{"formula": "indium orthoniobate", "sg": "Cmmm", "xc": "r²SCAN", "hole mass (harmonic mean over directions) [m_e]": 1.942}
{"formula": "ordered InP0.5As0.5", "sg": "P-4m2", "case": "at 0.5 GPa", "xc": "GGA-PBEsol", "lattice constant a [Å]": 4.215, "lattice constant c [Å]": 5.947, "density [g/cm³]": 5.273, "mean distance to the nearest neighbour [Å]": 2.565, "shortest distance from In to its first shell of neighbours [Å]": 2.551, "longest distance from In to its first shell of neighbours [Å]": 2.608}
{"formula": "TiSiC2", "sg": "P3m1", "case": "(0001) plane strained biaxially by +2.4%", "xc": "GLLB-SC", "remark": "doubtful", "hole mass (harmonic mean over directions) [m_e]": 0.589}
{"formula": "naquite (iron monosilicide)", "xc": "PET-MAD-S 1.6+D3(BJ) (machine-learned potential)", "volume [Å³/atom]": 10.5}